Calculated properties

| crystal | symmetry | method | remark | result |
|---|---|---|---|---|
| LiBiO3 | Pnna | HSE06 | with spin-orbit coupling | energy above the convex hull of competing phases 35 meV per atom |
| Sn3VMo3SbO16 | P2_1/m | r2SCAN | - | energy above the convex hull of competing phases 88 meV per atom |
| Li3Ag2AuGa4Al2O12 | C2/m | r2SCAN | - | energy above the convex hull of competing phases 22 meV per atom |
| Rh2Ir2Si3As | P2_1/c | r2SCAN | - | energy above the convex hull of competing phases 22 meV per atom |
| AlSi2C2N | Cmc2_1 | r2SCAN | - | energy above the convex hull of competing phases 41 meV per atom; crystal binding energy relative to isolated atoms 6.19 eV atom⁻¹ |
| Ta8C7 | Fm-3m | r2SCAN | - | energy above the convex hull of competing phases 32 meV per atom; DOS at the Fermi level 0.34 per eV per atom |
| Ca2HgO2(O2) | C2/m | r2SCAN | - | energy above the convex hull of competing phases 14 meV per atom |
| Zn11SnTe8Se4 | P1 | r2SCAN+rVV10 | - | energy above the convex hull of competing phases 57 meV per atom |
| NiTeO3 | P6_3 | r2SCAN+U | - | energy above the convex hull of competing phases 33 meV per atom |
| Pd16SiBi7 | I4/mmm | r2SCAN | with spin-orbit coupling | energy above the convex hull of competing phases 84 meV per atom |
| Nb4O9(O2) | P1 | r2SCAN | - | energy above the convex hull of competing phases 108 meV per atom |
| Ca3Zn3Al10Te20 | P1 | r2SCAN | - | energy above the convex hull of competing phases 54 meV per atom; crystal binding energy relative to isolated atoms 3.29 eV atom⁻¹ |
| Lu5MgAl5SiO18 | P2_1 | r2SCAN | - | energy above the convex hull of competing phases 56 meV per atom; crystal binding energy relative to isolated atoms 6.72 eV atom⁻¹ |
| Sr2FeScO5 | Pmc2_1 | r2SCAN+U | - | energy above the convex hull of competing phases 15 meV per atom |
| Mg4ZnO5 | C2/m | r2SCAN | - | energy above the convex hull of competing phases 18 meV per atom |
| CrTe2 | P3m1 | r2SCAN+rVV10 | - | energy above the convex hull of competing phases 57 meV per atom; DOS at the Fermi level 0.50 per eV per atom |